Calculations on the hydrogen–vacancy complex (H_{i}–V_{Al}) in sapphire (Al2O3) (charge 0, spin 1, about C1 symmetry, nucleus: O with 4 Al at 1.87 to 2.01 Å, 2.5 Å from the atom with the most spin) with r2SCAN on HSE06 geometries (remark: the ground state is unsure; the sign means little, as η is near 1) yield a ¹⁷O quadrupole coupling constant of -0.92 MHz. With r²SCAN, we obtain for the fluorine–boron complex (F_{C}–B_{Si}) in 4H-SiC (4H polytype, charge 0, on the C site with 4 Si at 1.89 Å and the Si site with 4 C at 1.89 to 1.90 Å, atom: B with 3 C at 1.64 to 1.66 Å, part of the defect) a B Bader charge q (ground state) of 1.82 e. Calculations on (CH3)3CN adsorbed on Mo(110) precovered with 10.7 O per nm² (1.12 nm² cell) with rev-vdW-DF2 (remark: the layer has a lower arrangement that the search missed) yield a net Bader charge of the adsorbate of -0.74 e, a work-function difference between the surface with and without the adsorbate of -0.50 eV and an upper end of the adsorbate's harmonic vibrational spectrum of 3040 cm^-1. Calculations on the reaction Ti(acac)3* + F* + Sn(acac)2(g) → Ti(acac)4* + SnF(acac)(g) at a top Ti atom (originally bonded to 4 O and 2 F) on fluorinated anatase TiO2(101), with 10.3 F per nm² (1.16 nm² cell) with r2SCAN+rVV10 (remark: not checked against measurements; a state may be metastable; crowded by its periodic images) yield a reaction energy of the ligand uptake step of 0.58 eV.